| compound | space group | system | functional | remark | result |
|---|---|---|---|---|---|
| initially bare diamond(100), with symmetric dimers (2×1), after adsorbing 15.8 HF per nm² | - | 1.01 nm² cell | r2SCAN+rVV10 | from a provisional projection; r2SCAN+rVV10's magnetism here may be an artefact | initial-state average ICOHP of the back bonds to C left unbroken, for surface C that gains 1 added F neighbors -12.84 eV; ⟨ICOHP⟩ of intact C–C backbonds, after modification, surface C with 1 added F -10.31 eV |
| monoclinic Ga2O3 | - | complex of a N-on-O substitution and a Li-on-Ga substitution, charge +2, spin 1/2, on the Ga site with 4 O at a mean 1.84 Å and the O site with 3 Ga at a mean 1.87 Å, about C1 symmetry, nucleus: O with 1 N at 1.33 Å and 2 Ga at 2.17 to 2.22 Å, 1.33 Å from the atom with the most spin | DD-PBE0 on HSE06 geometries | - | isotropic hyperfine parameter a for ¹⁷O -28.7 MHz; uniaxial hyperfine constant b of the oxygen-17 nucleus (A∥ = a + 2b) -31.9 MHz; CQ(¹⁷O) -13.0 MHz; net spin within the atom's Voronoi cell 0.172 electrons |
| fluorinated monoclinic HfO2(-111), with 18.3 F per nm² | - | reaction Hf(CH3CN)* + 4 F* → Hf vacancy + HfF4(CH3CN)(g) at a top Hf atom (originally bonded to 6 F; already out on the surface, 6.3 Å from its lattice site), in a rebuilt form of the surface, 1.31 nm² cell | HSE06-D3(BJ)//r2SCAN+rVV10 | not checked against measurements; the surface has many rebuilt forms, and lower ones may exist; the surface is metastable, as it has a lower form | ΔE_des of the etch product 2.82 eV |
| MgZn7Se8 | F-43m | La on Zn's site, an ordered alloy, on the 4b site with 4 Se neighbours at a mean 2.47 Å, with the pure elements as reservoirs | rev-vdW-DF2 with HSE06 band edges | not converged with the cell's size; not checked against measurements | defect formation energy at mid-gap -1.49 eV; stable charge state q at midgap EF 1 e |
| reaction H2* → 2 H* on Si-terminated IrSi(011) (axes b < a < c) precovered with 12.7 H per nm² | - | 1.57 nm² cell | RPBE//rev-vdW-DF2 | DFT didn't follow the whole path | ETS − EIS, with the adsorbed reactant as initial state 0.30 eV; Ea of the reverse step, with the products adsorbed apart as the reference 0.56 eV; transition-state energy relative to the gas-phase reactant 0.33 eV |
| the reaction N2H4* → 2 NH2* on Ir(211) precovered with 1.6 (MeCp) per nm² | - | 1.82 nm² cell | harmonic transition-state theory on RPBE//rev-vdW-DF2 | any barrier to entering the layer is left out | base-10 logarithm of the reaction probability per incident gas molecule at 300 °C, if not blocked by the layer 0.0 |
| the transition state of the gas-phase abstraction Ru(cymene)(tmm) + CH3 → Ru(cyclo[C(CH(CH2)(CH3))CHCHC(CH3)CHCH])(tmm) + CH4 | - | doublet path; cymene: p-cymene, tmm: trimethylenemethane | ωB97X-D3(BJ) | - | abs(ν_imag) 1797 cm-1; net Hirshfeld charge on the first reactant moiety 0.02 e; sum of atomic spin populations over the first reactant 0.51 |
| ZrO2 | No. 14 | baddeleyite structure, axes a < b < c, β = 99°, in shear on (110) along [00-1], other stresses relaxed | HSE06 on r2SCAN geometries | the same calculation in r2SCAN missed its lab check | ideal shear strength (estimated at the r2SCAN peak strain) 6.79 GPa |
| amorphous 1:4:1 indium-gallium-zinc oxide | - | O atom (bonded to 3 Ga; 2.56 Å from the defect) at an O vacancy holding two H (charge 0; as two H on metals; the missing O was bonded to 2 Ga and 1 Zn; nearest metals Ga at 1.8 Å, Ga at 2.4 Å, Zn at 2.6 Å, Ga at 3.0 Å and Ga at 3.6 Å) | LAK on r2SCAN geometries | such values missed their lab check; a learned potential made the glass; includes a lasting rearrangement of the glass | C_Q (e²qQ/h) of ¹⁷O 4.26 MHz |
| Ge(100)-(2×1) with one SH and one H coadsorbed on each dimer in a non-alternating arrangement along the row | - | Cl atom (in ClMoO2; bonded to Mo) of the adsorbed product of the step S-H* + MoO2Cl2 → S-MoO2Cl* + HCl, coverage 0.78 per nm² | PBEsol ΔSCF on r2SCAN+rVV10 geometries | not checked against measurements; the product may have lower forms; less sure, as electrons probably drifted into a level that the hole pulls down | ΔBE(Cl 2p3/2) vs. Cl bonded to Mo in MoO2Cl2(g) -2.42 eV |
| 4H-SiC | - | complex of a vanadium-on-Si substitution and C on the Si site, 4H polytype, charge -1, C1 symmetry, local vibrational mode: the highest of 5 found about its light atoms, mostly of atoms other than the defect's C, in a phonon gap | RPBE at r2SCAN's lattice | its lab check passed, but had no case like this; the defect has a further local mode, which wasn't calculated | ω_harm (96-site cell, 1 k-point) 714 cm-1 |
| the gas-phase ligand exchange Sb(N(CH3)2)3 + Zn(C2H5)2 → Sb(N(CH3)2)2(C2H5) + Zn(N(CH3)2)(C2H5) | - | - | PBE0-D3(BJ)//ωB97X-D3(BJ) | not checked against measurements | enthalpic barrier at 298 K from infinitely separated reactants along the singlet reaction path 37.6 kJ/mol |
| non-crystalline Ga-Zn oxide of metal composition Ga:Zn = 5:1 | - | Ga atom (bonded to 6 O at 1.89 to 2.19 Å) (the higher in coupling of 2 such), defect-free, quenched sample 6 | LAK on r2SCAN geometries | such values missed their lab check; a learned potential made the glass | ⁷¹Ga quadrupolar coupling constant C_Q 25.5 MHz |
| wurtzite AlN | - | complex of a Zn-on-Al substitution and an O-on-N substitution, charge 0 | r²SCAN | such values missed their lab check, which had only other elements | initial-state Al 2p core-level binding-energy shift relative to the perfect crystal, averaged over 3 atoms 2.4 Å from the defect center 0.52 eV; initial-state Al 2p core-level binding-energy shift relative to the perfect crystal, averaged over 2 atoms 3.3 Å from the defect center -0.18 eV; initial-state Al 2p core-level binding-energy shift relative to the perfect crystal, averaged over 2 atoms 3.7 Å from the defect center -0.16 eV; initial-state Al 2p core-level binding-energy shift relative to the perfect crystal, averaged over 2 atoms 3.9 Å from the defect center -0.18 eV |
| abstraction reaction Pt(CH3)2(CO)2 + CH3 → Pt(CH2)(CH3)(CO)2 + CH4 in the gas phase | - | - | PBE0-D3(BJ)//ωB97X-D3(BJ) | the same calculation in ωB97M-V missed its lab check on transition metals' reaction enthalpies | enthalpy of reaction at 298 K -32.0 kJ/mol |
| perovskite SrZrO3 with 1 Si for Zr in 8 formula units | - | stress-free, space group R-3, pseudocubic axes a ≤ b ≤ c, single domain at 0 K and fixed strain | DFT-LDA | the same calculation in r2SCAN+rVV10 missed its lab check | directionally averaged static relative permittivity εr 44.9; total (electronic + ionic) dielectric constant along a 44.9; static dielectric constant along b 44.9; εc(0) 44.9 |
| WSi2 | No. 139 | W on Si's site paired with one Si vacancy | GGA-PBEsol | not checked against measurements; may not be converged with the cell's size | complex binding energy (energy cost of separating the pair) for Si vacancy and W on Si's site 1.74 eV |
| hexagonal La2O3 | P-3m1 | C on O's site, charge 0, spin 1, on the O site with 6 La at a mean 2.73 Å, about C2h symmetry, nucleus: O with 4 La at 2.34 to 2.44 Å, 5.07 Å from the atom with the most spin, mean of 4 alike | DD-PBE0 on HSE06 geometries | - | isotropic hyperfine parameter a for ¹⁷O -1.87 MHz; uniaxial hyperfine constant b of the oxygen-17 nucleus (A∥ = a + 2b) -0.73 MHz; CQ(¹⁷O) -0.49 MHz; net spin within the atom's Voronoi cell 0.008 electrons |
| reaction AlH(MeCp)* → AlH* + (MeCp)* on Al-terminated D023-ZrAl3(110) | - | - | r2SCAN+rVV10//rev-vdW-DF2 | the same calculation in rev-vdW-DF2 missed its lab check | ETS − EIS, with the adsorbed reactant as initial state 0.60 eV |
| V_Si near the a-SiO2/a-InGaZnO4 interface | - | 1.8 Å into the amorphous SiO2 from interface 1 | HSE | one site in one model; shallow levels aren't counted; includes a wider rearrangement of the stack | stable charge state at the VBM of amorphous InGaZnO4 2 e; stable charge state at the CBM of amorphous InGaZnO4 -4 e |
| O2 on β-Si3N4(0001) with 6.0 Cl and 6.0 NH per nm² | - | coverage 0.67 per nm², intact | r2SCAN+rVV10 | - | substrate deformation energy E_def,sub 0.00 eV; adsorbate deformation energy 0.00 eV; interaction energy between the distorted adsorbate and distorted surface -0.10 eV; nonlocal dispersion contribution to the adsorption energy -0.07 eV; ZPE change on adsorption 0.01 eV; highest harmonic vibrational frequency of the adsorbate 1622 cm-1 |
| Al(CH3)2Cl(ads) → Al(CH3)2(ads) + Cl(ads) on Al-terminated RuAl(100), CH3-precovered at 6.5 nm⁻² | - | 1.07 nm² cell | harmonic transition-state theory on RPBE//rev-vdW-DF2 | the saddle has no imaginary mode on a rigid slab; the layer rearranges into a higher form than its reference, and a lower one may exist; may be too fast, as any rise to the separated fragments isn't counted | base-10 logarithm of the reaction probability per incident gas molecule at 300 °C, if not blocked by the layer -31.1 |
| fluorinated anatase TiO2(101), with 5.2 terminal F and 5.2 bridging F per nm², after adsorbing 0.9 HF per nm² | - | 1.16 nm² cell | r2SCAN+rVV10 | - | number of broken back bonds per cell 0 |
| Si vacancy defect near the (111) Si/SiO2 interface | - | 1.9 Å into the Si from interface 1, at a site bonded to 4 Si | HISS | one site in one model; shallow levels aren't counted; a nearby site is lower; a lower state of another sort isn't counted; the carrier is trapped on other atoms nearby | equilibrium charge state at EF = E_VBM of Si 1 e; equilibrium charge state at EF = EC in Si -2 e |